MFM capacitor at V = 0 (film: Pca21 Hf0.5Zr0.5O2 (001), both electrodes: TiN (111) with Ti termination), 8 cation planes thick, ordered alloy, rock-salt TiN strained to fit the film, abrupt single-domain model, polarization counted from cubic fluorite, with V in place of all the outermost cations and 1/2 O added for each outermost cation at its top interface, polarized away from the top interface by PBEsol on r2SCAN+rVV10 geometries (remark: not checked against measurements; some inner layers became distorted; sensitive to spin; the reference film became distorted at an interface) => shift of the top interface's electron barrier from the stoichiometric interface's 1.11 eV
short-circuited TiN(111)/AlN(0001)/TiN(111) capacitor with a wurtzite film and Ti-terminated electrodes, 8 cation planes thick, rock-salt TiN strained to fit the film, abrupt single-domain model, with 1/3 N added for each outermost cation at its top interface, polarized toward the top interface by RPBE on r2SCAN+rVV10 geometries (remark: not checked against measurements; sensitive to spin in the reference capacitor) => shift of the top interface's electron barrier from the stoichiometric interface's 0.50 eV
MFM capacitor at V = 0 (film: Pca21 ZrO2 (001), both electrodes: TiN (111) with Ti termination), 8 cation planes thick, rock-salt TiN strained to fit the film, abrupt single-domain model, polarization counted from cubic fluorite, with 1/2 O added for each outermost cation at its top interface, polarized toward the top interface by RPBE on r2SCAN+rVV10 geometries (remark: not checked against measurements; a band edge is near the Fermi level in r2SCAN+rVV10, so carriers may spill into the film in the reference capacitor; electrons in the film probably pin an interface's barrier in the reference capacitor) => shift of the top interface's electron barrier from the stoichiometric interface's 0.08 eV
a shorted capacitor of wurtzite AlN (0001) between Ru(0001) electrodes, 8 cation planes thick, hcp Ru strained to fit the film, abrupt single-domain model, with 2/3 N added for each outermost cation at its top interface, polarized away from the top interface by LDA on r2SCAN+rVV10 geometries (remark: not checked against measurements; sensitive to the k-mesh in the reference capacitor) => shift of the top interface's electron barrier from the stoichiometric interface's -1.14 eV
shorted MIM capacitor with a wurtzite Al0.67Sc0.33N(0001) dielectric and W(110) electrodes, 8 cation planes thick, ordered alloy with zigzag chains of the rarer cation, bcc W strained to fit the film, abrupt single-domain model, with 1/3 N added for each outermost cation at its top interface, polarized toward the top interface by PBEsol on r2SCAN+rVV10 geometries (remark: not checked against measurements) => shift of the top interface's electron barrier from the stoichiometric interface's 0.09 eV
a shorted capacitor of wurtzite Al0.67Sc0.33N (0001) between Ru(0001) electrodes, 8 cation planes thick, ordered alloy with zigzag chains of the rarer cation, hcp Ru strained to fit the film, abrupt single-domain model, with 1/3 N added for each outermost cation at its top interface, polarized toward the top interface by r2SCAN+rVV10 (remark: not checked against measurements) => shift of the top interface's electron barrier from the stoichiometric interface's 0.15 eV
MFM capacitor at V = 0 (film: Pca21 Hf0.5Zr0.5O2 (001), both electrodes: RuO2 (100) with O termination), 8 cation planes thick, ordered alloy, rutile RuO2 strained to fit the film, abrupt single-domain model, polarization counted from cubic fluorite, with 1/2 N added for each outermost cation at its top interface, polarized toward the top interface by LDA on r2SCAN+rVV10 geometries (remark: not checked against measurements; sensitive to spin; sensitive to spin in the reference capacitor; the reference film became distorted at an interface) => shift of the top interface's electron barrier from the stoichiometric interface's 1.12 eV
a shorted capacitor of polar (Pca21) Hf0.5Zr0.5O2 (001) between W(110) electrodes, 8 cation planes thick, ordered alloy, bcc W strained to fit the film, abrupt single-domain model, polarization counted from cubic fluorite, with Nb in place of all the outermost cations and 1/2 O added for each outermost cation at its top interface, polarized away from the top interface by r2SCAN+rVV10 (remark: not checked against measurements) => shift of the top interface's electron barrier from the stoichiometric interface's 0.14 eV
orthorhombic (Pca2_1) ZrO2(001) ferroelectric capacitor with Mo(110) electrodes at zero bias, 8 cation planes thick, bcc Mo strained to fit the film, abrupt single-domain model, polarization counted from cubic fluorite, with 1/2 O removed and 1/2 N added for each outermost cation at its top interface, polarized away from the top interface by TASK on r2SCAN+rVV10 geometries (remark: not checked against measurements) => shift of the top interface's electron barrier from the stoichiometric interface's -0.12 eV
orthorhombic (Pca2_1) Hf0.5Zr0.5O2(001) ferroelectric capacitor with Mo(110) electrodes at zero bias, 8 cation planes thick, ordered alloy, bcc Mo strained to fit the film, abrupt single-domain model, polarization counted from cubic fluorite, with Nb in place of all the outermost cations and 1/2 O added for each outermost cation at its top interface, polarized away from the top interface by LDA on r2SCAN+rVV10 geometries (remark: not checked against measurements) => shift of the top interface's electron barrier from the stoichiometric interface's 0.51 eV
a shorted capacitor of wurtzite Al0.67Sc0.33N (0001) between Ti-ended TiN(111) electrodes, 8 cation planes thick, ordered alloy with zigzag chains of the rarer cation, rock-salt TiN strained to fit the film, abrupt single-domain model, with 1/3 H added for each outermost cation at its top interface, polarized away from the top interface by PBEsol on r2SCAN+rVV10 geometries (remark: not checked against measurements; the electrode is strained by up to 5.6%) => shift of the top interface's electron barrier from the stoichiometric interface's 0.02 eV
MFM capacitor at V = 0 (film: Pca21 Hf0.5Zr0.5O2 (001), both electrodes: IrO2 (100) with O termination), 8 cation planes thick, ordered alloy, rutile IrO2 strained to fit the film, abrupt single-domain model, polarization counted from cubic fluorite, with 1/2 N added for each outermost cation at its top interface, polarized away from the top interface by RPBE on r2SCAN+rVV10 geometries (remark: not checked against measurements; an electrode reconstructed; the reference film became distorted at an interface) => shift of the top interface's electron barrier from the stoichiometric interface's -0.57 eV